Computed values

rev-vdW-DF2 predicts that the band of the antisymmetric C-H stretch of CH3 bonded to N (the higher in wavenumber of 2 such; one mode per cell) at the reacting site after the step (O)2Hf(NEtMe)2* + H2O → (O)2Hf(NEtMe)(OH)* + HNEtMe (earlier: Hf(NEtMe)4 binds at O-H and loses NEtMe as HNEtMe, then the grafted group loses NEtMe as HNEtMe to another O-H) on a-SiO<sub>2</sub> terminated by OH at an areal density of 4.1 nm⁻² (1.5 nm² cell) (remark: not checked against measurements; one small patch, and a learned potential made the glass; the product may have lower forms) has an infrared band strength per cell for out-of-plane polarisation of 0.1 km/mol.